Cu3Au(111)/monolayer PtSe2 junction by r²SCAN+rVV10 with HSE06 band edges (remark: this method failed a lab check: a barrier's change between two contacts, against spectra) → n-type barrier height 0.837 eV, p-type barrier height 0.904 eV
Re(0001) on Ta2O5(110) (B-type pentoxide structure) by r²SCAN+rVV10 → equilibrium interfacial distance d0 1.94 Å